Computed values

At the r²SCAN+D3(BJ) level, Al4SeS3Cl4 [P1] (remark: doubtful) shows a m$_e$* of 0.49 m_0.

At the WC level, ScKF$_4$ [P4/mmm, tetragonal] (remark: doubtful) shows a m$_e$* of 3.41 m_0.

According to DFT-PBEsol, BaHfAs2O8 [P-3] has a m$_e$* of 0.50 m_0.

According to DFT (r2SCAN), YGaN2 [P-4m2] has a m$_e$* of 0.23 m_0.